Within r2SCAN, trigonal C2Hf3Sn2Ti (space group P3m1) is found to have a permittivity at 633 nm (ε1) of 4.3 and a permittivity at 633 nm (ε2) of 16.

Sb2AsTe (space group R-3m) was studied in r2SCAN+rVV10, where its mean Bader charge (Sb) equals 0.37 e, its mean Bader charge (As) equals -0.45 e and its mean Bader charge (Te) equals -0.30 e.

Within r2SCAN, monoclinic CFe2GeSc2Si (space group Cm) is found to have an elastic constant (C46) of 0.9 GPa.

tetragonal InNScZr2 (space group P4/mmm) was studied in r2SCAN, where its plasma frequency equals 3.38 eV, its rms Fermi velocity equals 3.73 ×10⁵ m/s, its resistivity times mean free path equals 17.1 ×10⁻¹⁶ Ω m², its lowest plasma frequency equals 3.13 eV, its highest plasma frequency equals 3.83 eV and its resistivity times mean free path along best axis equals 13.3 ×10⁻¹⁶ Ω m².